Calculated properties

Crystal & Space group & Functional & Result \\
\hline
Eu(CH$_{3}$ON)$_{2}$(HCO$_{2}$)$_{3}$ & C2, monoclinic & r2SCAN meta-GGA & electric field gradient V$_{zz}$ at N -5.34 ×10²¹ V/m²; asymmetry parameter of the electric field gradient at N 0.25; N quadrupolar coupling constant C$_{Q}$ (absolute value) 2.64 MHz; highest nuclear quadrupole resonance frequency of nitrogen 2.15 MHz \\
CsCmSe$_{2}$ & R$\bar{3}$m, rhombohedral & r2SCAN+rVV10 & hull distance 0.0 meV per atom; E$_{coh}$ 4.52 eV per atom; density 6.70 g/cm^3; M$_{tot}$ 0.00 μB per formula unit; ΔH$_{f}$ (incl. SOC) -1.922 eV per atom \\
Cs$_{2}$IrAgH$_{6}$ & P$\bar{3}$m1, trigonal & r2SCAN meta-GGA & average electron effective mass 0.99 m₀ \\
thallium trichlorostannate (TlSnCl$_{3}$) & R$\bar{3}$, rhombohedral & r2SCAN+rVV10 & electric field gradient V$_{zz}$ at Tl -0.62 ×10²¹ V/m²; asymmetry parameter of the electric field gradient at Tl 0.00; electric field gradient V$_{zz}$ at Sn -14.9 ×10²¹ V/m²; asymmetry parameter of the electric field gradient at Sn 0.00; electric field gradient V$_{zz}$ at Cl 9.54 ×10²¹ V/m²; asymmetry parameter of the electric field gradient at Cl 0.23 \\
La3PO3 & C2/m & r2SCAN meta-GGA & elastic tensor component C$_{11}$ 124 GPa; elastic tensor component C$_{12}$ 54.0 GPa; elastic tensor component C$_{13}$ 74.6 GPa; elastic tensor component C$_{22}$ 166 GPa; elastic tensor component C$_{23}$ 67.9 GPa; elastic tensor component C$_{33}$ 120 GPa \\
Ti$_{3}$CSe$_{3}$ & P2$_{1}$/m, monoclinic & r2SCAN meta-GGA & Ti-3d N(E$_{F}$) per eV per Ti atom 0.54; C-2p N(E$_{F}$) per eV per C atom 0.023; Se-4p N(E$_{F}$) per eV per Se atom 0.10 \\
Sr$_{3}$Pd$_{2}$Zn$_{9}$ & Immm, orthorhombic & r2SCAN meta-GGA & C$_{abs}$/V of a small sphere in water (400–700 nm) 26 μm²/μm³; C$_{abs}$/V of a small sphere in water (700–1350 nm) 4.0 μm²/μm³ \\
Ca$_{3}$AuSn$_{3}$Ge$_{2}$ & P$\bar{6}$2m, hexagonal & r2SCAN meta-GGA & atomic volume 24.6 Å³/atom \\